DFT results

Within DFT-r2SCAN, Sc₂Mg₃Pd₄ (space group P3̄m1) is found to have a resistivity times mean free path along worst axis of 13.2 ×10⁻¹⁶ Ω m².
Within DFT-r2SCAN, Co₅Al₄Ge (space group P4/mmm) is found to have a volume of 11.5 Å³ per atom.
Within DFT-r2SCAN, PdGe13Si17P (space group P1) is found to have a formation energy of 0.02 eV per atom.
RbCdIn₂Br₅ (space group I4/mcm) was studied in r2SCAN+rVV10, where its field gradient Vzz (Rb) equals 0.35 ×10²¹ V/m², its field gradient's asymmetry (Rb) equals 0.00, its quadrupole coupling size (Rb) equals 1.12 MHz, its highest NQR line (Rb) equals 0.561 MHz, its field gradient Vzz (Cd) equals -3.22 ×10²¹ V/m² and its field gradient's asymmetry (Cd) equals 0.00.